Computed values

[Stillinger-Weber (force field)] ordered Zn0.5Cd0.5S in P-4m2, no. 115: ΔE_mix vs. F-43m ZnS and F-43m CdS = 18.29 meV atom⁻¹